1. InGaP₂ in P3m1: GFN1-xTB (tight binding) lowest optical phonon at the zone centre (negative if imaginary) 40.69 cm⁻¹
2. Ge₅Si₃ in P3m1, external pressure of 6 GPa: PET-MAD-S 1.6 (machine-learned potential) lowest optical phonon at the zone centre (negative if imaginary) 53.22 cm⁻¹
3. hexagonal GaN, +3.6% biaxial strain in (0001), no Poisson relaxation: GGA-PBE lowest optical phonon at the zone centre (negative if imaginary) 137.1 cm⁻¹
4. ScKO₂ in R3̄m, +3% [11̄00] uniaxial strain: DFT-LDA lowest optical phonon at the zone centre (negative if imaginary) 134.2 cm⁻¹
5. In4N3P in P-43m: r2SCAN meta-GGA lowest optical phonon at the zone centre (negative if imaginary) 97.72 cm⁻¹
6. MnMoSr₂O₆ in P4/mmm: PET-OMat-S (machine-learned potential) lowest optical phonon at the zone centre (negative if imaginary) 75.55 cm⁻¹
7. NbBiPb₂O₆ in Pmm2: SevenNet-0 (machine-learned potential) lowest optical phonon at the zone centre (negative if imaginary) -120.4 cm⁻¹
8. graphite (C) in P6₃/mmc, biaxial ε∥ = +3%, (0001) plane: DFT-LDA (remark: doubtful) lowest optical phonon at the zone centre (negative if imaginary) -60.91 cm⁻¹
9. MoCrN₂ in R3̄m: SevenNet-l3i5 (machine-learned potential) (remark: not the ground state; doubtful: it relaxed to a cell whose proportions differ from the given one's by over 8%) lowest optical phonon at the zone centre (negative if imaginary) -140.3 cm⁻¹
10. AlNiMnTa in F4̄3m: SevenNet-0 (machine-learned potential) lowest optical phonon at the zone centre (negative if imaginary) 125.6 cm⁻¹
11. MoNbN₂ in P6̄m2: r2SCAN meta-GGA lowest optical phonon at the zone centre (negative if imaginary) 183.8 cm⁻¹
12. AlInAsSb in Pmm2: PET-OMat-S (machine-learned potential) lowest optical phonon at the zone centre (negative if imaginary) 58.61 cm⁻¹
13. Heusler Fe₂MnSi: SevenNet-l3i5 (machine-learned potential) lowest optical phonon at the zone centre (negative if imaginary) 158.3 cm⁻¹
14. ZrSiTe in P4/nmm, biaxial ε∥ = +0.5%, (100) plane: PET-OMat-S+D3(BJ) (machine-learned potential) lowest optical phonon at the zone centre (negative if imaginary) 100.8 cm⁻¹
15. Bi2O2Se in I4/mmm, +1.6% biaxial strain in the (001) plane: MACE-MPA-0 (machine-learned potential) lowest optical phonon at the zone centre (negative if imaginary) -39.12 cm⁻¹
16. AlB2-type NbB₂ in P6/mmm, +1% [0001] uniaxial strain: r2SCAN meta-GGA lowest optical phonon at the zone centre (negative if imaginary) 419.2 cm⁻¹